Formula, Symmetry, Method, Enthalpy of formation [eV atom⁻¹]
NiZnSn2, P-3m1, r²SCAN, -0.12